One Ar atom in Al₂SiO₅ in non-crystalline form (transition state at the bottleneck of one cell, in a ring of 3 Al, 3 Si and 6 O atoms, centered 1.62 Å from the nearest atom of the unperturbed glass, shortest contact Ar–O 2.43 Å) was studied in r2SCAN+rVV10 (remark: a learned potential made the glass; bonds of the glass change), where its atoms-in-molecules (AIM) charge on argon equals -0.04 e, its largest single-atom displacement of the glass network equals 0.84 Å, its glass deformation energy E_def equals 1.07 eV and its residual strain energy after gas removal equals 0.17 eV.

An In atom (bonded to 5 O; to 6 O without the defect; 3.78 Å from the defect) at an O vacancy (charge +2; the missing O was bonded to 2 In and 1 Zn; nearest metals In at 2.0 Å, In at 2.1 Å, Zn at 2.3 Å, Ga at 3.1 Å and Zn at 3.2 Å) in reduced-density amorphous InGaZnO₄ (ρ = 5.24 g cm⁻³) was studied in DFT (r2SCAN) (remark: not checked against measurements; a learned potential made the glass; includes a lasting rearrangement of the glass; without the cell's charged background, about 0.2 eV higher per unit of positive charge; with the core hole its sign may differ), where its In 1s BE shift (initial state only) vs. mean In BE of the defect-free film equals 0.26 eV and its initial-state contribution to the In 1s binding energy shift, referenced to the same atom with no defect present equals 0.40 eV.

the elementary step cyclo[C(CHCH₃)CHCHCHCH]* → cyclo[C(CHCH₂)CHCHCHCH]* + H* on the Rh(211) surface was studied in RPBE//rev-vdW-DF2 (remark: not checked against measurements), where its ΔE of reaction with adsorbates at infinite separation equals -0.34 eV.

The reaction H2S → SH* + H* (dissociative adsorption) on fully dehydroxylated α-quartz SiO₂(0001) surface terminated by siloxane bridges (computational cell spanning 1.44 nm^2) was studied in HSE06-D3(BJ)//r2SCAN+rVV10 (remark: one edge is a state of the slab's back; the saddle covers only part of the step; the saddle may be that of another motion), where its calculated transition-state bandgap of the thin slab with surface states included equals 4.98 eV.

Within r2SCAN+rVV10, a Cl atom (bonded to Mo, and to Ir of the surface; one of 2 alike) of intact adsorbed MoO2Cl2 on Ir(111)-(2×2) with 0.25 ML of O in fcc sites (surface coverage 0.98 nm⁻²) (remark: a bond of the surface opens) is found to have an internuclear distance of the chlorine-molybdenum bond of 2.47 Å, a Cl–Ir bond length to the surface of 2.41 Å and a perpendicular height above the outermost heavy atom of the adsorbate-free substrate of 1.2 Å.

The reaction Ru(chd)(CO)3 → Ru(chd)(CO)2* + CO* (Ru(chd)(CO)3 = tricarbonyl(1,3-cyclohexadiene)ruthenium) on clean W(110) surface (1.13 nm² surface unit cell, gas-phase pressure of 10 Pa) was studied in transition-state theory on r2SCAN+rVV10 (remark: this method missed its lab check on sticking probabilities; the product can fall back, so it assumes a further step that takes 1 s), where its lg(r_net / s⁻¹) per site, competing pathways excluded, T = 150 °C equals 3.9, its lg(r_net / s⁻¹) per site, competing pathways excluded, T = 250 °C equals 3.4, its lg(r_net / s⁻¹) per site, competing pathways excluded, T = 350 °C equals 3.0 and its lg(r_net / s⁻¹) per site, competing pathways excluded, T = 450 °C equals 2.7.

Within DFT-PBEsol, Ruddlesden-Popper Sr2TiO4 with 2 Sn for Ti in 4 formula units (lowest arrangement found, stress-free, space group P21/c, the ideal Ruddlesden-Popper cell's axes a ≤ b) (remark: the same calculation in PBEsol on the r2SCAN+rVV10 structure missed its lab check) is found to have an optical dielectric constant along the a axis of 4.39, a relative permittivity at optical frequencies for E ∥ b of 4.39 and an ε∞ (E ∥ c) of 4.40.

Within B2GP-PLYP-D3(BJ)//ωB97X-D3(BJ), the gas-phase ion-pair formation e⁻ + NiH(acac) → NiH⁺ + acac⁻ + e⁻ (acac: acetylacetonato) (remark: not checked against measurements) is found to have a thermodynamic threshold (T = 0 K) of 9.36 eV.